single Ti adatom on 3%-biaxially-tensile-strained monolayer WSe2 by transition-state theory on PBEsol with r²SCAN+rVV10's prefactor (remark: the same calculation in r2SCAN+rVV10 missed its lab check on barriers; a closer site of lower spin may have been missed) → Γ_hop per path in the easiest direction at 25 °C 35 s⁻¹, Γ_hop per path in the easiest direction at 100 °C 7300 s⁻¹, Γ_hop per path in the easiest direction at 250 °C 3.2e+06 s⁻¹, Γ_hop per path in the easiest direction at 400 °C 9.2e+07 s⁻¹
isolated Pt adatom on Cu(110) under 3% biaxial compressive strain by transition-state theory on PBEsol with r²SCAN+rVV10's prefactor (remark: not checked against measurements; the adatom is metastable, as it's lower once it enters or rearranges the surface) → Γ_hop per path in the easiest direction at 25 °C 11000 s⁻¹, Γ_hop per path in the easiest direction at 100 °C 510000 s⁻¹, Γ_hop per path in the easiest direction at 250 °C 3.9e+07 s⁻¹, Γ_hop per path in the easiest direction at 400 °C 4.3e+08 s⁻¹
a single Ga adatom on monolayer 1T-HfS2 by transition-state theory on r²SCAN+rVV10 (remark: this method missed its lab check on barriers; may depend on the cell and k-mesh; only a scale, as the barrier is under 3 kT) → Γ_hop per path in the easiest direction at 250 °C 1e+11 s⁻¹, Γ_hop per path in the easiest direction at 400 °C 1.9e+11 s⁻¹
a single O adatom on bare WC(0001), ending in W by transition-state theory on r²SCAN+rVV10 (remark: this method missed its lab check on barriers) → Γ_hop per path in the easiest direction at 25 °C 2.5e-05 s⁻¹, Γ_hop per path in the easiest direction at 100 °C 0.087 s⁻¹, Γ_hop per path in the easiest direction at 250 °C 980 s⁻¹, Γ_hop per path in the easiest direction at 400 °C 170000 s⁻¹
isolated Bi adatom on W(110) by transition-state theory on r²SCAN+rVV10 (remark: this method missed its lab check on barriers) → Γ_hop per path in the easiest direction at 25 °C 300 s⁻¹, Γ_hop per path in the easiest direction at 100 °C 27000 s⁻¹, Γ_hop per path in the easiest direction at 250 °C 4.4e+06 s⁻¹, Γ_hop per path in the easiest direction at 400 °C 7.5e+07 s⁻¹
a single Sn adatom on Ru(0001), with a full layer of H in fcc hollows by transition-state theory on rev-vdW-DF2 with r²SCAN+rVV10's prefactor (remark: the same calculation in r2SCAN+rVV10 missed its lab check on barriers) → Γ_hop per path in the easiest direction at 25 °C 130 s⁻¹, Γ_hop per path in the easiest direction at 100 °C 16000 s⁻¹, Γ_hop per path in the easiest direction at 250 °C 4e+06 s⁻¹, Γ_hop per path in the easiest direction at 400 °C 8.5e+07 s⁻¹
a single Ag adatom on Pt(111) under 3% of biaxial compression by transition-state theory on r²SCAN+rVV10 (remark: not checked against measurements; the program warned about an electronic state; only a scale, as the barrier is under 3 kT) → Γ_hop per path in the easiest direction at 100 °C 7.4e+10 s⁻¹, Γ_hop per path in the easiest direction at 250 °C 1.7e+11 s⁻¹, Γ_hop per path in the easiest direction at 400 °C 2.7e+11 s⁻¹
Pb monomer on the bare TiN(111) surface with Ti termination by transition-state theory on r²SCAN+rVV10 with rev-vdW-DF2's prefactor (remark: this method missed its lab check on barriers; the program warned about an electronic state; the slab's magnetism may be an artefact; only a scale, as the barrier is under 3 kT) → Γ_hop per path in the easiest direction at 25 °C 7.1e+10 s⁻¹, Γ_hop per path in the easiest direction at 100 °C 1.2e+11 s⁻¹, Γ_hop per path in the easiest direction at 250 °C 2.2e+11 s⁻¹, Γ_hop per path in the easiest direction at 400 °C 3e+11 s⁻¹
single Re adatom on clean GaN(10-10) by transition-state theory on r²SCAN+rVV10 (remark: this method missed its lab check on barriers; a lower site may have been missed; the adatom is metastable, as it's lower once it enters or rearranges the surface; assumes that the spin changes freely along the path) → Γ_hop per path in the easiest direction at 25 °C 43 s⁻¹, Γ_hop per path in the easiest direction at 100 °C 7800 s⁻¹, Γ_hop per path in the easiest direction at 250 °C 2.9e+06 s⁻¹, Γ_hop per path in the easiest direction at 400 °C 7.7e+07 s⁻¹
a single Co adatom on monolayer 1T-ZrS2 by transition-state theory on rev-vdW-DF2 with r²SCAN+rVV10's prefactor (remark: the same calculation in r2SCAN+rVV10 missed its lab check on barriers) → Γ_hop per path in the easiest direction at 25 °C 2e-06 s⁻¹, Γ_hop per path in the easiest direction at 100 °C 0.010 s⁻¹, Γ_hop per path in the easiest direction at 250 °C 170 s⁻¹, Γ_hop per path in the easiest direction at 400 °C 37000 s⁻¹
a single Ta adatom on Au(111) under 1.5% of biaxial compression by transition-state theory on RPBE (remark: not checked against measurements; a lower route may have been missed; a lower site may have been missed; the adatom is metastable, as it's lower once it enters or rearranges the surface; the prefactor is assumed, and may be tenfold off; only a scale, as the barrier is under 3 kT) → Γ_hop per path in the easiest direction at 25 °C 7.6e+11 s⁻¹, Γ_hop per path in the easiest direction at 100 °C 1.5e+12 s⁻¹, Γ_hop per path in the easiest direction at 250 °C 3.3e+12 s⁻¹, Γ_hop per path in the easiest direction at 400 °C 5.5e+12 s⁻¹
a single W adatom on two layers of pseudomorphic Mo on Ta(110) by transition-state theory on PBEsol with r²SCAN+rVV10's prefactor (remark: not checked against measurements; the added element's arrangement is assumed) → Γ_hop per path in the easiest direction at 25 °C 0.014 s⁻¹, Γ_hop per path in the easiest direction at 100 °C 10 s⁻¹, Γ_hop per path in the easiest direction at 250 °C 18000 s⁻¹, Γ_hop per path in the easiest direction at 400 °C 1.2e+06 s⁻¹
isolated Zn adatom on Re(0001) by transition-state theory on PBEsol with r²SCAN+rVV10's prefactor (remark: the same calculation in r2SCAN+rVV10 missed its lab check on barriers; only a scale, as the barrier is under 3 kT) → Γ_hop per path in the easiest direction at 250 °C 1.1e+11 s⁻¹, Γ_hop per path in the easiest direction at 400 °C 2.1e+11 s⁻¹
single Mn adatom on clean TiC(100) by transition-state theory on RPBE with r²SCAN+rVV10's prefactor (remark: the same calculation in r2SCAN+rVV10 missed its lab check on barriers; functionals disagree on its spin) → Γ_hop per path in the easiest direction at 25 °C 7.9e+08 s⁻¹, Γ_hop per path in the easiest direction at 100 °C 3.4e+09 s⁻¹, Γ_hop per path in the easiest direction at 250 °C 1.8e+10 s⁻¹, Γ_hop per path in the easiest direction at 400 °C 4.4e+10 s⁻¹
isolated Mn adatom on Ni(111) under 1.5% biaxial compressive strain by transition-state theory on RPBE (remark: not checked against measurements; only a scale, as the barrier is under 3 kT) → Γ_hop per path in the easiest direction at 25 °C 2.4e+11 s⁻¹, Γ_hop per path in the easiest direction at 100 °C 3.5e+11 s⁻¹, Γ_hop per path in the easiest direction at 250 °C 5.6e+11 s⁻¹, Γ_hop per path in the easiest direction at 400 °C 7.2e+11 s⁻¹
a single Al adatom on bare β-Si3N4(0001) by transition-state theory on HSE06//r²SCAN+rVV10 with r²SCAN+rVV10's prefactor (remark: the same calculation in r2SCAN+rVV10 missed its lab check on barriers; it lies within the top layers, so is no ordinary adatom; the surface is metastable, as it has a lower form) → Γ_hop per path in the easiest direction at 25 °C 6.5e-17 s⁻¹, Γ_hop per path in the easiest direction at 100 °C 4.8e-11 s⁻¹, Γ_hop per path in the easiest direction at 250 °C 0.00024 s⁻¹, Γ_hop per path in the easiest direction at 400 °C 1.2 s⁻¹
isolated Pd adatom on Mo(211) by transition-state theory on RPBE with r²SCAN+rVV10's prefactor (remark: the same calculation in r2SCAN+rVV10 missed its lab check on barriers) → Γ_hop per path in the easiest direction at 25 °C 1.4e+08 s⁻¹, Γ_hop per path in the easiest direction at 100 °C 9.2e+08 s⁻¹, Γ_hop per path in the easiest direction at 250 °C 7.7e+09 s⁻¹, Γ_hop per path in the easiest direction at 400 °C 2.5e+10 s⁻¹
isolated Ag_ad on Al(111) (biaxial tension, ε = 1.5%) by transition-state theory on PBEsol with r²SCAN+rVV10's prefactor (remark: not checked against measurements; only a scale, as the barrier is under 3 kT) → Γ_hop per path in the easiest direction at 25 °C 1.3e+11 s⁻¹, Γ_hop per path in the easiest direction at 100 °C 2.2e+11 s⁻¹, Γ_hop per path in the easiest direction at 250 °C 3.7e+11 s⁻¹, Γ_hop per path in the easiest direction at 400 °C 5e+11 s⁻¹
single chromium adatom supported on monolayer PtS2 in the 1T phase by transition-state theory on r²SCAN+rVV10 (remark: this method missed its lab check on barriers) → Γ_hop per path in the easiest direction at 25 °C 9.7e+07 s⁻¹, Γ_hop per path in the easiest direction at 100 °C 7.8e+08 s⁻¹, Γ_hop per path in the easiest direction at 250 °C 8.4e+09 s⁻¹, Γ_hop per path in the easiest direction at 400 °C 3.1e+10 s⁻¹
isolated Cl adatom on Rh(100) by transition-state theory on r²SCAN+rVV10 (remark: this method missed its lab check on barriers; the program warned about an electronic state) → Γ_hop per path in the easiest direction at 25 °C 1.6e+08 s⁻¹, Γ_hop per path in the easiest direction at 100 °C 1.1e+09 s⁻¹, Γ_hop per path in the easiest direction at 250 °C 9.3e+09 s⁻¹, Γ_hop per path in the easiest direction at 400 °C 3.1e+10 s⁻¹
single antimony adatom supported on monolayer PtSe2 in the 1T phase by transition-state theory on PBEsol (remark: the same calculation in r2SCAN+rVV10 missed its lab check on barriers; the prefactor is assumed, and may be tenfold off) → Γ_hop per path in the easiest direction at 25 °C 94 s⁻¹, Γ_hop per path in the easiest direction at 100 °C 18000 s⁻¹, Γ_hop per path in the easiest direction at 250 °C 7.4e+06 s⁻¹, Γ_hop per path in the easiest direction at 400 °C 2.3e+08 s⁻¹
single Ga adatom on monolayer h-BN by transition-state theory on HSE06//r²SCAN+rVV10 with r²SCAN+rVV10's prefactor (remark: the same calculation in r2SCAN+rVV10 missed its lab check on barriers; only a scale, as the barrier is under 3 kT) → Γ_hop per path in the easiest direction at 25 °C 4.6e+11 s⁻¹, Γ_hop per path in the easiest direction at 100 °C 5.1e+11 s⁻¹, Γ_hop per path in the easiest direction at 250 °C 5.7e+11 s⁻¹, Γ_hop per path in the easiest direction at 400 °C 6.1e+11 s⁻¹
a single Ge adatom on bare α-Al2O3(0001) by transition-state theory on r²SCAN+rVV10 (remark: this method missed its lab check on barriers) → Γ_hop per path in the easiest direction at 25 °C 150000 s⁻¹, Γ_hop per path in the easiest direction at 100 °C 4.1e+06 s⁻¹, Γ_hop per path in the easiest direction at 250 °C 1.8e+08 s⁻¹, Γ_hop per path in the easiest direction at 400 °C 1.4e+09 s⁻¹
single Ni adatom on 1L-MoSe2 by transition-state theory on HSE06//r²SCAN+rVV10 with r²SCAN+rVV10's prefactor (remark: the same calculation in r2SCAN+rVV10 missed its lab check on barriers) → Γ_hop per path in the easiest direction at 25 °C 0.0054 s⁻¹, Γ_hop per path in the easiest direction at 100 °C 5.6 s⁻¹, Γ_hop per path in the easiest direction at 250 °C 15000 s⁻¹, Γ_hop per path in the easiest direction at 400 °C 1.2e+06 s⁻¹